Calculated properties

Compound, Symmetry, Functional, Result
triclinic As2Bi3O10, P-1, DFT (r2SCAN), average Bader volume per Bi atom 18.0 Å3; average Bader volume per As atom 7.8 Å3; average Bader volume per O atom 14.4 Å3
tetragonal BaCu4O4, P4/nbm, r²SCAN+U, average Bader volume per Ba atom 23.1 Å3; average Bader volume per Cu atom 13.5 Å3; average Bader volume per O atom 13.7 Å3